Computed values

| Compound | Symmetry | Case | Method | Remark | Result | observed |
|---|---|---|---|---|---|---|
| Ca5Au4Al | P4/mmm | - | SevenNet-0 (machine-learned potential) | - | bulk elastic modulus 45 GPa | - |
| NaTbO2 | R-3m | - | HSE06 | - | calculated VBM–CBM gap 4.51 eV | - |
| Cd<sub>6</sub>SnS<sub>3</sub>Se<sub>4</sub> | Cm, #8 | - | LDA | - | near-Fermi-level density of states (DOS, window half-width ≈ 0.4 eV) 0.095 states/eV per atom | - |
| tetragonal tungsten(VI) oxide | P4/ncc, #130 | -1.5% strain applied along the [001] axis | HSE06 | doubtful: the cell's symmetry or starting geometry may have kept it from a lower structure | photon energy at which the absorption coefficient reaches 10 μm⁻¹ 2.943 eV; reflectivity at 589 nm 22.02 %; real refractive index (589 nm) 2.768; extinction coefficient at 589 nm 0.007; real refractive index (193 nm) 1.805; extinction coefficient at 193 nm 2.075 | unstrained WO3 (P21/c): refractive index = 2.3 |